When K2SCl4 (space group I4/mmm, no. 139) is calculated with PBE0, the elastic constant C33 is 22.49 GPa, the elastic constant C44 is 5.15 GPa, the isotropic Poisson ratio (VRH) is 0.268, the longitudinal sound velocity vl (polycrystalline) is 3.249 km/s, the polycrystalline shear wave velocity is 1.830 km/s and the Debye temperature derived from elastic moduli is 194.1 K.

When Zn3Al2S5Se (space group R3) (-1.5% biaxial strain in the (0001) plane) is calculated with WC, the calculated electronic band gap is 2.30 eV.

When MnO (space group Cmc21) (-1% biaxial strain in the (001) plane) is calculated with DFT-PBEsol (remark: doubtful: it relaxed to a cell whose proportions differ from the given one's by over 8%), the net magnetization is 0.00 μ_B/atom.

We ran DFT-r2SCAN on SrZrO2Te (space group P4mm, no. 99) (remark: without LO-TO splitting) and found that its top zone-centre optical mode is 449 cm⁻¹.

When Mg2HgSeTe2 (space group Cm, no. 8) is calculated with MACE-MPA-0 (machine-learned potential), the V/N is 32.9 Å^3/atom.

When Ga4BAs5 (space group R3m, no. 160) is calculated with r2SCAN+D4 (remark: doubtful: the gap is so narrow that the bands may be inverted), the hole effective mass (harmonic mean over directions) is 0.119 mₑ.

When SrTiIrGa (space group F-43m, no. 216) is calculated with DFT (LDA), the E_form is -0.22 eV per atom.

We ran DFT-r2SCAN on YSc3In2N6 (space group P3m1, no. 156) (+4.5% biaxial (10-10) strain at constant perpendicular cell length) and found that its calculated smallest valence-to-conduction band gap at the same k-point is 1.298 eV.

When L12 Au3Cu ((110) biaxial strain, ε = +2%) is calculated with PET-MAD-S 1.6 (machine-learned potential), the lowest zone-center optical phonon frequency (negative if imaginary) is 72.18 cm⁻¹.

We ran DFT-PBEsol on ordered Mg0.5Zn0.5S0.25Te0.75 (space group Pmm2, no. 25) and found that its E_form is -0.69 eV per atom.

We ran DFT-HSE06 on Pd2PtAl (space group P4/mmm) and found that its mean density of states in a window of roughly ±0.2 eV centred on EF is 0.322 states/eV per atom, its mean carrier speed at the Fermi energy is 8.871 10⁵ m/s, its Hill shear modulus is 61.44 GPa, its VRH-averaged elastic modulus E is 166.7 GPa, its elastic constant C11 is 264.6 GPa and its elastic constant C12 is 139.7 GPa.

When HfThF8 (space group I-4m2, no. 119) is calculated with DFT-HSE06, the lowest zone-center optical phonon frequency (negative if imaginary) is 63.16 cm⁻¹.

When sinoite (Si2N2O) ((001) biaxial strain, ε = +1.5%) is calculated with B1WC, the calculated smallest valence-to-conduction band gap at the same k-point is 6.304 eV.

When IrGa2 (space group Immm, no. 71) is calculated with DFT-r2SCAN, the mean density of states in a window of roughly ±0.4 eV centred on EF is 0.395 states/eV per atom and the maximum zone-centre vibrational frequency of the computational cell is 214.7 cm⁻¹.

When C54-TiSi2 ((010) biaxial strain, ε = +2%) is calculated with MACE-MPA-0 (machine-learned potential), the elastic strain energy is 12.47 meV/atom and the average in-plane stress (tensile positive) is 6.780 GPa.

We ran DFT-HSE06 on SnSi2Ge3 (space group P3m1, no. 156) ((0001) biaxial strain, ε = -1%) (remark: doubtful) and found that its calculated electronic band gap is 0.35 eV.